[PBE+D3(BJ)] Ta2Mo2S5Se3 (Pm): lattice constant a = 5.685 Å, lattice parameter b = 3.281 Å, unit cell dimension c = 12.21 Å, crystal density = 6.933 g/cm^3, ⟨dNN⟩ = 2.453 Å, β (conventional cell) = 90.30 °
[PET-OMat-S+D3(BJ) (machine-learned potential)] Y2Cl3 (diyttrium trichloride) (C2/m), ε_biax = +3.6% in the (001) plane: volume per atom = 27 Å3/atom
[r²SCAN] InP3O9 (Cc), -1.5% biaxial strain in the (001) plane: E_strain = 2.819 meV atom⁻¹, mean in-plane stress (negative in compression) = -1.924 GPa
[rev-vdW-DF2] ScB2N3 (Cmcm), at 4 GPa: lattice constant a = 2.692 Å, lattice parameter b = 15.74 Å, unit cell dimension c = 5.144 Å, crystal density = 3.309 g/cm^3, ⟨dNN⟩ = 1.537 Å, average distance from the Sc site to its 3 nearest neighbors = 2.017 Å
[revPBE] Tl2LiBiCl6 (P4/mmm): hole effective mass mh* harmonically averaged over directions = 0.199 m0
[PBE] W5MoN6 (P3m1), +2.25% shear, axes [0001] and [1-100]: computed band gap = 0.0 eV
[PW91] BaAl2ZrO6 (R32): average electron effective mass = 0.87 m0
[PET-OMAD-S (machine-learned potential)] CsCl-type CsBr (Pm-3m), -1.2% biaxial strain in the (110) plane: volume per atom = 37 Å3/atom
[GFN1-xTB (tight binding)] InAl2As3 (P3m1), uniaxial [0001] strain of +1.6%: E_strain = 1.213 meV atom⁻¹, σ (uniaxial, tension positive) = 1.008 GPa
[PET-OMat-S (machine-learned potential)] ordered Si2.5Ge0.5C2 (Cm): formation enthalpy = 0.2 eV per atom
[mBJ] BiScO3 (bismuth scandium oxide) (I4/mcm): computed band gap = 1.7 eV
[PBEsol] InSe (I4/mcm): lowest zone-center optical phonon frequency (negative if imaginary) = -43.23 cm-1
[optB86b-vdW] SnSi5C4Ge2 (P3m1): volume per atom = 15 Å3/atom
[PBEsol] PdNiIn3 (P3m1), +1.5% uniaxial strain along [0001], other dimensions held: density of states within about 0.2 eV of the Fermi energy = 0.306 states/eV per atom, σ (uniaxial, tension positive) = 3.020 GPa
[PBE] CdFe2O4 (I41/amd), -1% biaxial strain in the (001) plane: max. atomic spin moment ms = 3.708 μ_B
[PBE] BaMgOSe (Pm) (remark: doubtful): hole effective mass mh* harmonically averaged over directions = 0.775 m0